Simulation summary

At the r²SCAN ΔSCF level, an In atom (neighbours O at 2.06, 2.11, 2.13, 2.15 and 2.22 Å; nearest metal Ga at 2.99 Å) in amorphous indium-gallium oxide (1:2 In:Ga) (no defects, quench #5) (remark: not checked against measurements; a learned potential made the glass) shows a core-level In 3d binding-energy shift (relative to its element's mean in the defect-free film) of 0.24 eV.
According to ωB97M-V//ωB97X-D3(BJ), the gas-phase dissociation GeMe(NMe2)⁺ → GeMe + NMe2⁺ (rearranged) (remark: not checked against measurements) has a dissociation energy at 0 K of 1.14 eV.
According to PBEsol on r²SCAN+rVV10 geometries, a free-standing α-Al2O3(0001) slab (corundum, R-3c) with 7 cation layers (indexed on a 4.8 × 4.8 × 13.0 Å cell, 2×2 cell, bare, 2 Mg for Al and 1 O vacancy per 78 Å² cell, dopants in the second cation layer) (remark: the same calculation in r2SCAN+rVV10 missed its lab check) has a segregation energy from the film's middle (negative if favorable) of -0.073 eV per Mg.
At the r2SCAN level, the silicon-zinc pair (Si_As–Zn_Ga) in AsGa (defect charge of 0) shows a Bader charge of Ga (mean over 3 atoms 3.0 Å from the defect's centre) of 0.49 e, a Bader charge of As (mean over 2 atoms 3.0 Å from the defect's centre) of -0.65 e, a Bader charge of As (one atom 3.1 Å from the defect's centre) of -0.66 e, a Bader charge of Ga (mean over 2 atoms 4.2 Å from the defect's centre) of 0.66 e, a Bader charge of Ga (mean over 3 atoms 5.0 Å from the defect's centre) of 0.66 e and a Bader charge of As (mean over 2 atoms 5.0 Å from the defect's centre) of -0.64 e.
At the rev-vdW-DF2 level, atomic Ir adsorbed on Al/Ir-terminated IrAl(110) precovered with 5.9 AlCl per nm² (slab cell with a surface area of 1.02 nm²) (remark: an adsorbed state may be short-lived) shows a shortest bond from adsorbate Ir to surface Al of 2.49 Å and a shortest bond from adsorbate Ir to surface Ir of 2.88 Å.
According to RPBE//r²SCAN+rVV10, the reaction O-Al(OiPr)2* + H2O → O-Al(OH)(OiPr)* + iPrOH (co-reactant's ligand exchange; following O-H* + Al(OiPr)3 → O-Al(OiPr)2* + iPrOH; the grafted Al is bonded to one O and two OH of the surface) on hydroxylated α-Al2O3(0001), with 15.3 bridging OH per nm² (1.37 nm² cell) (remark: not checked against measurements) has an adsorption energy before reaction (negative if bound) of -0.13 eV, a reaction energy (from the separated reactants to the separated products) of -0.34 eV, a reaction energy (from the separated reactants to the separated products, at the best site found) of -0.42 eV, a reaction energy (from the separated reactants to the adsorbed products, before desorption) of 0.11 eV and a desorption energy of the gaseous product of -0.45 eV.
According to r²SCAN ΔSCF, an In atom (with a share of the trapped electrons; neighbours O at 2.22, 2.23, 2.27, 2.43 and 2.58 Å; nearest metal Ga at 2.88 Å; 1.66 Å from the defect) at an O vacancy (charge 0; the missing O was bonded to 1 In and 2 Ga; nearest metals In at 1.7 Å, Ga at 1.8 Å, Ga at 2.6 Å, Ga at 3.1 Å and In at 3.8 Å) in a-In–Ga–Zn–O with cation ratio In:Ga:Zn = 3:2:1 (remark: not checked against measurements; a learned potential made the glass) has a core-level In 3d binding-energy shift (relative to its element's mean in the defect-free film) of 0.23 eV.
According to r²SCAN+rVV10, ZrO2:(Ga,V) in the polar Pca2₁ phase, on 3.12% and 3.12% of cation sites respectively (σ = 0, Zr30GaVO64 SQS (one configuration), homogeneous P reversal through P4_2/nmc) (remark: not checked against measurements) has a switching barrier of 18.6 meV per formula unit, an energy of the reversed state relative to the start, with the dopants left in place of 2.8 meV per formula unit and a spontaneous polarization (half the charge switched along c) of 46.1 μC/cm².
According to PBEsol, the solute element W at the (111)-oriented free surface of Ir in Fm-3m, no. 225 (W substituting for an edge Ir atom of the close-packed B-type step (triangular microfacet) on unreconstructed vicinal (332), terrace width 12.5 Å, one W per 8.1 Å of step) has a height above the unrelaxed step edge of -0.12 Å, an offset from the unrelaxed step edge towards the lower terrace of -0.16 Å and a shortest W-Ir distance of 2.52 Å.
According to r²SCAN-D4/SMD//B3LYP-D4, the aqueous oxidation of Si(OSiH3)2(OH)-CH3 (low-k organosilicate cluster model) at its Si-C bond by HO2⁻ (stepwise oxidative pathway, 1 M etchant, 3 added explicit waters) (remark: this method missed its lab check) has a Gibbs energy barrier at 25 °C (largest rise from the reactants or any minimum reached first) of 77.3 kJ/mol and a log10 of the Eyring rate per bond in s⁻¹ (25 °C, 1 mol/L of etchant) of -0.7.
According to RPBE ΔSCF on r²SCAN+rVV10 geometries, a surface Co atom (bonded to 9 Co, and to Cl of the adsorbate; 0.1 Å above the adsorbate-free surface's top heavy atom; one of 3 alike) beside the adsorbed product of the step MoO2Cl2 → MoO2Cl* + Cl* on pristine Co(0001) (θ = 1.19 nm⁻²) (remark: its lab check passed, but had no case like this; the product may have lower forms; about the mean of a spin-split line) has a core-level Co 2p3/2 binding-energy shift (relative to the substrate's own line) of -0.21 eV.
According to r2SCAN, vacancy-assisted rhodium migration in CMo2 in Pbcn, no. 60 (Mo-site substitution plus Mo vacancy, a < c < b cell convention) has a Bader charge of Rh (at the transition state) of -0.18 e, a magnetic moment of Rh (at the transition state) of 0 μB, a relaxation volume (at the transition state) of -3.2 Å³, a shortest Rh-C distance (at the transition state) of 2.09 Å and a shortest Rh-Mo distance (at the transition state) of 2.69 Å.
At the BEEF-vdW on rescaled rev-vdW-DF2 geometries level, the Si/Ti-terminated (210) face of TiSi with one tungsten atom substituted at a top-layer silicon site (setting with a > c > b) (remark: the same calculation in rev-vdW-DF2 missed its lab check on pure metals) shows a substitution energy (W taken from solid W, Si returned to solid Si) of 3.41 eV and a segregation energy (from the like site 5.0 Å deep, negative if this site is favored) of 0.16 eV.
According to HSE06 on r²SCAN geometries, an O atom (bonded to 2 In, 1 Ga and 1 Zn; to 1 In, 1 Ga and 1 Zn without the defect; 3.81 Å from the defect) at interstitial H (charge +1; as a hydroxyl; nearest metals Ga at 2.3 Å, In at 2.7 Å, In at 2.7 Å, In at 2.9 Å and In at 2.9 Å) in amorphous In-Ga-Zn oxide (In:Ga:Zn = 3:1:2) (remark: such values missed their lab check; a learned potential made the glass; includes a lasting rearrangement of the glass) has a quadrupole coupling C_Q of ¹⁷O of -3.20 MHz.
At the r²SCAN+rVV10 level, the band of the O-H stretch of weakly hydrogen-bonded OH bonded to Si (the higher in wavenumber of 2 such; one mode per cell) at the reacting site before the step Hf-O-H* + AlMe3 → Hf-O-AlMe2* + CH4 (earlier: HfCl4 binds at O-H and loses Cl as HCl, then H2O replaces the grafted group's Cl with OH, releasing HCl (three times)) on α-cristobalite SiO2(101) with 4.9 single silanols per nm² (1.6 nm² cell) shows a mean length of the stretching bonds of 0.964 Å, a Cartesian force constant between the bond's two atoms (along the bond) of 49.1 eV/Å² and a hydrogen-bond length from H to O of 2.57 Å.
According to r2SCAN, an O atom (bonded to 3 In and 1 Zn; 3.34 Å from the defect) at an O vacancy (charge 0; the missing O was bonded to 3 In; nearest metals In at 1.9 Å, In at 2.0 Å, In at 2.5 Å, Zn at 3.0 Å and Zn at 3.1 Å) in amorphous indium-zinc oxide (2:1 In:Zn) (remark: such values missed their lab check; a learned potential made the glass) has a quadrupole coupling C_Q of ¹⁷O of 3.41 MHz and a field-gradient asymmetry η of 0.59.
According to binary-encounter-Bethe (BEB) theory on G0W0 levels//ωB97X-D3(BJ), gaseous TeF5 (name: tellurium pentafluoride) (remark: not checked against measurements) has an electron-impact ionization rate coefficient (Maxwellian electrons, kT = 2 eV) of 2.3e-17 m³/s, an electron-impact ionization rate coefficient (Maxwellian electrons, kT = 3 eV) of 3.9e-16 m³/s, an electron-impact ionization rate coefficient (Maxwellian electrons, kT = 5 eV) of 4.6e-15 m³/s and an electron-impact ionization rate coefficient (Maxwellian electrons, kT = 10 eV) of 3.8e-14 m³/s.
According to HSE06 on r²SCAN geometries, rutile GeO2 (P42/mnm) with a 4.17% Ta fraction on the Ge sublattice (1.5×10²¹ cm⁻³) (neutral dopants arranged periodically, fixed undoped r2SCAN cell, without spin-orbit interaction) (remark: not checked against measurements) has a magnetic moment per dopant of 1 μB, a magnetic moment on Ta of 0.72 μB and a magnetic moment on Ta's neighbors of -0.06 μB.
At the rev-vdW-DF2 level, TiCl adsorbed on Si/Ti-terminated Ti5Si3(0001) shows a net Bader charge on the adsorbate of 0.38 e, a work function change on adsorption (one adsorbate per 1.44 nm²) of -0.08 eV and a highest harmonic wavenumber of the adsorbate of 307 cm-1.
According to ωB97M-V//ωB97X-D3(BJ), gaseous PtF5I (remark: the singlet is spin-contaminated, so the true gap may be twice this; strong spin-orbit coupling is left out) has an energy of the singlet relative to the triplet of 0.8 kJ/mol.
At the ωB97X-D3(BJ) level, an intermediate complex in the ligand exchange CoCl2 + Al(C2H5)3 → Co(C2H5)Cl + Al(C2H5)2Cl in the gas phase (quartet, with both the old and the new bonds) shows a Al-Cl distance (bond that the reaction forms) of 2.26 Å and a Al-Cl Mayer bond order (bond that the reaction forms) of 0.71.
At the PBEsol ΔSCF on r²SCAN+rVV10 geometries level, an N atom (bonded to 2 C and Mo) of intact adsorbed Mo(NMe2)4 on pristine Mo(110) (θ = 0.89 nm⁻²) (remark: not checked against measurements; partly dissociated, with a bond stretched by over 18%) shows a core-level N 1s binding-energy shift (relative to N bonded to 2 C and Mo in gaseous Mo(NMe2)4, after adding the adsorbate-free surface's work function) of -0.40 eV.
According to rev-vdW-DF2, solid Ru(C10H18N2P)(C5Me5) (C10H18N2P has SMILES CC(C)(C)c1n[n-]c(C(C)(C)C)p1) (molecular crystal, sp. gr. C2/c, Z(primitive) = 4) has a mean Ru-N bond length of 2.164 Å, a mean Ru-P bond length of 2.446 Å, a mean Ru-C bond length of 2.203 Å, a shortest intermolecular N-H contact of 2.41 Å, a shortest intermolecular H-H contact of 2.05 Å and a shortest intermolecular C-H contact of 2.75 Å.
At the r²SCAN+rVV10 level, the etch step H2O2(g) → H2O (near the surface, with no covalent bond to it) + O (on the site's own Si and its neighbour Si), with the surface's Si-Si parted (the first reaction of H2O2 near the Si-Si back bond of (*Si)(*SiH)2SiF) on Si(110), with one H on each top Si atom (1.25 nm² cell) (remark: this method missed its lab check on barriers; a structure isn't fully relaxed; another bond may react more easily) shows an activation barrier (from the adsorbed state) of 0.59 eV, a transition-state energy (relative to the separated reactants) of 0.28 eV, a reverse barrier of 5.41 eV and an overall barrier (largest rise from any state to a later one) of 0.59 eV.
At the HSE06 ΔSCF on r²SCAN+rVV10 geometries level, a surface Zr atom (bonded to 5 O, and to O of the adsorbate; 1.1 Å below the adsorbate-free surface's top heavy atom) beside intact adsorbed EtCOOH on bare (-111) surface of monoclinic ZrO2 (θ = 0.75 nm⁻²) (remark: its lab check passed, but had no case like this; at best metastable, as a reacted form is lower; a bond of the surface opens; less sure for a transition metal in a compound) shows a core-level Zr 3d5/2 binding-energy shift (relative to the substrate's own line) of -0.10 eV.
At the r²SCAN + harmonic transition-state theory level, a regular O atom near the interface of SiO2 on the polar faces of 4H-SiC (0.9 Å into the amorphous SiO2 from interface 1, the Si face, (0001), of 4H-SiC against SiO2, total charge +1, reaction: H in a bond of the channel → H on the interface's O) (remark: one path at one site in one model; only H's modes are counted; no tunnelling; not checked against measurements) shows a kinetic isotope effect on the reverse rate, hydrogen over deuterium (at 125 °C) of 3.9 and a kinetic isotope effect on the reverse rate, hydrogen over deuterium (at 400 °C) of 2.3.
According to r²SCAN+rVV10, the band of the umbrella of CH3 bonded to N (mixed with the antisymmetric deformation of CH3 bonded to Si; 2 modes per cell) at the reacting site before the step O-H* + O-SiMe2(NMe2)* → (O)2SiMe2* + HNMe2 (earlier: SiMe2(NMe2)2 binds at O-H and loses NMe2 as HNMe2) on amorphous InGaZnO4 with 6.9 OH per nm² (1.2 nm² cell) (remark: not checked against measurements; one small patch, and a learned potential made the glass) has an infrared intensity (per cell, field normal to the surface) of 1.1 km/mol.
At the rev-vdW-DF2 level, the band of the bend of NH bonded to two Si (mixed with the antisymmetric Si-N stretch of NH bonded to two Si; the higher in wavenumber of 2 such; one mode per cell) at the reacting site before the step N-H* + N-HfCl3* → (N)2HfCl2* + HCl (earlier: HfCl4 binds at N-H and loses Cl as HCl) on β-Si3N4(0001) covered with NH2 (6.0 nm⁻²) and NH (6.0 nm⁻²) (1.5 nm² per periodic cell) (remark: such values missed their lab check in r2SCAN+rVV10) shows a harmonic wavenumber of 1141 cm-1.
At the rev-vdW-DF2 level, the elementary step AlH(CH3)2* → AlH(CH3)* + CH3* on RhAl(110) (Al/Rh termination) precovered with 3.0 PF3 per nm² (slab cell with a surface area of 1.01 nm²) (remark: this method missed its lab check on clean surfaces' barriers; the layer rearranges into a higher form than its reference, and a lower one may exist) shows an activation barrier from the adsorbed reactant of 0.27 eV and an energy of the transition state relative to the gas-phase reactant of -1.91 eV.
According to r²SCAN+rVV10 on rev-vdW-DF2 geometries, an ordered monolayer of the thiol C6HF5S (R-SH → RS* + H*, R = pentafluorophenyl, H* on a surface anion) on clean TiO2 anatase (101) (remark: not checked against measurements; a small difference, which magnifies errors) has a reaction energy per added molecule (on going from 2.07 to 2.58 per nm², negative if favourable) of -1.7 eV and a reaction energy per added molecule (on going from 2.58 to 3.45 per nm², negative if favourable) of -0.8 eV.
According to ωB97M-V/SMD//B3LYP-D4, TS-2 of aqueous OH⁻ attack cleaving the Si–Si bond in Si(SiH3)(OH)2-SiH3, a silicon cluster model (4 further explicit waters, etchant at 1 mol/L, associative path; at this point: Si-Si breaks) has a Si-Si Wiberg bond order (bond to the leaving group) of 0.39, an intrinsic atomic orbital charge on the central Si of 1.39 e and an intrinsic atomic orbital charge on the leaving Si of -0.14 e.
At the LAK on r²SCAN geometries level, a Zn atom (bonded to 3 O; to 4 O without the defect; 2.57 Å from the defect) at an O vacancy (charge +2; the missing O was bonded to 1 Ga and 3 Zn; nearest metals Ga at 2.1 Å, Zn at 2.4 Å, Zn at 2.4 Å, Zn at 2.6 Å and Zn at 3.3 Å) in amorphous gallium-zinc oxide (1:2 Ga:Zn) (remark: such values missed their lab check; a learned potential made the glass; includes a lasting rearrangement of the glass) shows a quadrupole coupling C_Q of ⁶⁷Zn of 53.6 MHz.